DFT-r2SCAN gives Au3 Dy3 Sb4 (space group I-43d, cubic) an enthalpy of formation of -0.94 eV/atom.